DFT results

silver tetrafluoroborate (AgBF₄) (space group #63), on the lattice of NaBF4 / PBEsol / mean electron effective mass 0.60 m_e
CdGaInO₄ (space group #160), on the lattice of InGaZnO4 / PBE / lowest optical phonon at the zone centre (negative if imaginary) 53.69 cm⁻¹